Computed values

compound	space group	system	theory	result
AgBiSCl$_{2}$	Cmcm, #63	-	vdW-DF3-opt2	calculated lowest direct bandgap 1.04 eV
SiO2: α-quartz with 1 N and 1 O added, structure dcced2	-	-	our DFT code (PBEsol)	E$_{rel}$ (start = 0) -4.13 eV
Cs$_{4}$Li$_{3}$F$_{7}$	C2, #5	-	DFT-r2SCAN	ρ$_{calc}$ 4.02 g/cm^3; decomposition energy (negative if stable) 26 meV per atom; cohesive energy per atom 3.94 eV per atom
Pt$_{4}$AgGe	P$\bar{1}$, #2	-	DFT-r2SCAN	ρ$_{calc}$ 17.03 g/cm^3; decomposition energy (negative if stable) 30 meV per atom; cohesive energy per atom 5.12 eV per atom; total DOS at the Fermi energy 0.42 per eV per atom
(1 0 0)-oriented TbNiBi surface	F$\bar{4}$3m, #216	-	learned potential, on a structure that it relaxed and DFT didn't	MLIP adsorption energy E$_{ads}$ of H at the MLIP-relaxed geometry -0.29 eV; E$_{ads}$(CH$_{3}$) from MLIP relaxation 0.27 eV; hydrogen adsorption energy minus CH$_{3}$ adsorption energy, relaxed and evaluated with a machine-learning interatomic potential -0.56 eV
Ba$_{2}$Hf$_{5}$Be$_{12}$	R$\bar{3}$m, #166	-	DFT-r2SCAN	volume per atom 16.6 A^3/atom
F|Si3|CH3 at −2.2% strain with 16.5×10¹² holes per cm²	-	-	Quantum ESPRESSO (PBE, charged gate)	Stark-effect gap shift ΔE$_{g}$ 18 meV
Sr$_{3}$Be$_{4}$N$_{4}$Te	I4/mcm, #140	-	DFT-r2SCAN	volume per atom 15.1 A^3/atom
Mg4Rh2Pt	I4/mmm	(001) surface	RPBE	H adsorption energy (RPBE) -0.24 eV; DFT-RPBE CO adsorption energy -0.55 eV; ΔE(*H) − ΔE(*CO) (GGA-RPBE) 0.31 eV
ZnTe, doped with 10^20 cm⁻³ Na, grown at 1000 °C with anion share 0.98	-	-	VASP (PBEsol with hybrid band edges)	log₁₀ of the free-hole density n$_{h}$ in cm⁻³ 18.23; acceptor level E$_{A}$ 0.0447 eV; log10 of the solid solubility limit in atoms/cm³ 19.06; dopant chemical potential relative to saturation 0.156 eV
(2 1 1)-oriented L12 Nb$_{3}$Si surface	-	-	DFT-r2SCAN	surface energy 2.11 J/m²
Ba$_{3}$ZrTi$_{2}$O$_{9}$	Cm, #8	-	DFT-HSE06	calculated lowest direct bandgap 3.89 eV
CmCrGe$_{3}$	P6$_{3}$/mmc, #194	H interstitial (H$_{\mathrm{i}}$)	DFT-r2SCAN	binding energy for single-H insertion -0.89 eV; relaxation volume Ω$_{rel}$ of an interstitial hydrogen atom 4.8 Å^3; ΔM$_{tot}$ of the cell on adding one H atom 0.52 μ_B
Ba$_{2}$PtH	P3m1, #156	-	r2SCAN+rVV10	volume per atom 31.8 A^3/atom
(0 0 1)-oriented Gd$_{2}$RuPd surface	P4/mmm, #123	-	PET-MAD	E$_{TS}$ for N$_{2}$ dissociation (relaxed and evaluated with an ML potential) 0.41 eV; ΔE$_{ads}$ of undissociated N$_{2}$ (relaxed and computed with an ML potential) -1.12 eV; dissociative adsorption energy of N$_{2}$ with fragments on neighboring sites, relaxed and evaluated with a machine-learned potential -1.42 eV
ZnSc$_{2}$O$_{4}$ spinel	-	-	DFT-r2SCAN	static relative permittivity 15.5